Simulation summary

| Crystal | System | Functional | Remark | Change in the WS2 conduction band edge measured from the polar layer's conduction band edge [eV] | Change in the average electrostatic potential at the WS2 atoms relative to that at the polar-layer atoms [V] |
|---|---|---|---|---|---|
| monolayer WS2 supported on a monolayer of polar α-phase In2Se3 | √7 × √7 R19° on 2 × 2, polar layer strained to fit, switching from the away-from-WS2 to the toward-WS2 dipole state | rev-vdW-DF2 with spin-orbit coupling | not checked against measurements; rough, as the gap is nearly or fully closed | -0.927 | 0.925 |